LaAgAl6 (space group P4/mmm) | DFT (r2SCAN) | avg. Im ε_inter for λ from 800 to 2500 nm 39
Pd9PtAl2 (space group P4/mmm, No. 123) | DFT (r2SCAN) | avg. Im ε_inter for λ from 800 to 2500 nm 61